DFT results

1. Cr4 Rb1 Sc1 Te8 in C2/m: r²SCAN (remark: the magnetic order is undecided) magnetic moment 0.0 μB/atom
2. CrB-type NiB: r2SCAN+rVV10 magnetic moment 0.0 μB/atom